Simulation summary

| formula | space group | system | functional | near-Fermi-level density of states (DOS, window half-width ≈ 0.4 eV) [states/eV per atom] |
|---|---|---|---|---|
| SrNiGe2 | P2/m | neutral Ni on the Ge site (site 2 of 3), 32 atoms per supercell | AM05 | 0.532 |